DFT results

| Crystal | Space group | Functional | Electron effective mass [m_e] |
|---|---|---|---|
| Sr2BiSbO6 | R-3 | BEEF-vdW | 0.48 |